Calculated properties

Formula & Space group & Theory & Result \\
\hline
iridium monoboride (IrB) & P4/nmm & DFT (r2SCAN) & ρλ figure of merit along the worst transport axis 25.3 ×10⁻¹⁶ Ω m² \\
Zn₁₇ZrY & R3m & DFT (r2SCAN) & ρλ figure of merit along the worst transport axis 22.9 ×10⁻¹⁶ Ω m² \\
LaMnS3 & Pnma & DFT (r2SCAN) & ρλ figure of merit along the worst transport axis 496 ×10⁻¹⁶ Ω m² \\
AgSr₂Si & R3m & r2SCAN+rVV10 & ρλ figure of merit along the worst transport axis 55.9 ×10⁻¹⁶ Ω m²; transport spin polarisation -18 % \\
Cu₄Zr₂ScSi₄ & Immm & DFT (r2SCAN) & ρλ figure of merit along the worst transport axis 32.9 ×10⁻¹⁶ Ω m² \\
PdZn₂Na₃O₆ & C2/m & DFT (r2SCAN) & ρλ figure of merit along the worst transport axis 51.5 ×10⁻¹⁶ Ω m²; transport spin polarisation -100 % \\
Cu₄Sc & I4/m & DFT (r2SCAN) & ρλ figure of merit along the worst transport axis 15.4 ×10⁻¹⁶ Ω m² \\
Pt₅RhY₈ & I4̄ & DFT (r2SCAN) & ρλ figure of merit along the worst transport axis 29.2 ×10⁻¹⁶ Ω m² \\
In₄ZrSc₅ & P4/mmm & DFT (r2SCAN) & ρλ figure of merit along the worst transport axis 62.5 ×10⁻¹⁶ Ω m²; transport spin polarisation -13 % \\
CoNb₆As₂ & P6̄2m & DFT (r2SCAN) & ρλ figure of merit along the worst transport axis 16.5 ×10⁻¹⁶ Ω m² \\
BiNi₄La₂As₃ & P4̄m2 & DFT (r2SCAN) & ρλ figure of merit along the worst transport axis 36.5 ×10⁻¹⁶ Ω m² \\
La4Ni2Ag5 & P2/m & DFT (r2SCAN) & ρλ figure of merit along the worst transport axis 24.5 ×10⁻¹⁶ Ω m² \\
AgMg₈ & I4/mmm & DFT (r2SCAN) & ρλ figure of merit along the worst transport axis 11.3 ×10⁻¹⁶ Ω m² \\
Sn₂AlLa & P4/mmm & DFT (r2SCAN) & ρλ figure of merit along the worst transport axis 13.8 ×10⁻¹⁶ Ω m² \\
SnIr₄Mg₅ & C2/m & DFT (r2SCAN) & ρλ figure of merit along the worst transport axis 20.6 ×10⁻¹⁶ Ω m² \\
Ag₅Cu & C2/m & DFT (r2SCAN) & ρλ figure of merit along the worst transport axis 9.21 ×10⁻¹⁶ Ω m² \\
ZrNbCu & P4/nmm & DFT (r2SCAN) & ρλ figure of merit along the worst transport axis 19.0 ×10⁻¹⁶ Ω m² \\
Ag₂SrSb₂ & P4/nmm & r2SCAN+rVV10 & ρλ figure of merit along the worst transport axis 148 ×10⁻¹⁶ Ω m² \\
Y3RhIr2ZnIn2 & Amm2 & DFT (r2SCAN) & ρλ figure of merit along the worst transport axis 28.4 ×10⁻¹⁶ Ω m² \\
LaNi2Pt3 & P6/mmm & DFT (r2SCAN) & ρλ figure of merit along the worst transport axis 14.5 ×10⁻¹⁶ Ω m² \\
IrCo₅ & Amm2 & DFT (r2SCAN) & ρλ figure of merit along the worst transport axis 11.0 ×10⁻¹⁶ Ω m²; transport spin polarisation 37 % \\
Y4NiRh2 & R-3m & DFT (r2SCAN) & ρλ figure of merit along the worst transport axis 17.8 ×10⁻¹⁶ Ω m² \\
CuGdSi & P6₃/mmc & DFT (r2SCAN) & ρλ figure of merit along the worst transport axis 32.9 ×10⁻¹⁶ Ω m²; transport spin polarisation 35 % \\
Cr₂ScCaO₈ & I4̄m2 & r2SCAN+U & ρλ figure of merit along the worst transport axis 369 ×10⁻¹⁶ Ω m²; transport spin polarisation 100 % \\